Simulation summary

Task: estimate the HISS result for an O vacancy near the interface of SiO₂ on 4H-SiC, polar (0001)/(000-1) faces (5.2 Å into the amorphous SiO2 from interface 1, the Si face, (0001), of 4H-SiC against SiO2, total charge 0, reaction: Si-Si + a free H atom → Si• + H-Si, or a bridge of H) (remark: one path at one site in one model; not checked against measurements).
Answer: ΔEIS vs. the neutral site and an isolated H atom 0.06 eV and FS energy w.r.t. neutral site + H atom at infinite separation -2.09 eV